Simulation summary

At the LAK level, MoGe2 (P6222) (remark: doubtful: it includes the strain energy of another functional's geometry) shows an energy of formation of 0.0 eV per atom.
At the r2SCAN+rVV10 level, W4O6I5Br3 (P1) shows an energy of formation of -1.4 eV per atom.
According to DFT-r2SCAN, CsO3Br (R3m) has an energy of formation of -0.7 eV per atom. Experiment gives it a formation enthalpy of -374.5 kJ/mol (single crystal, 298 K).
According to AM05, Sc6SnPbS (P3m1) (remark: doubtful: it includes the strain energy of another functional's geometry) has an energy of formation of -0.7 eV per atom.
At the WC level, Pb2HgMgP4 (I-4) (remark: doubtful: it includes the strain energy of another functional's geometry) shows an energy of formation of 0.0 eV per atom.
According to DFT-r2SCAN, LaGa3Al4O12 (Cm) has an energy of formation of -2.8 eV per atom.
According to DFT (LDA), Sn2SrBa3O8 (Cm) (remark: doubtful: it includes the strain energy of another functional's geometry) has an energy of formation of -2.9 eV per atom.
At the SCAN+rVV10 level, ScLuY2O6 (P-6m2) (remark: doubtful: it includes the strain energy of another functional's geometry) shows an energy of formation of -3.9 eV per atom.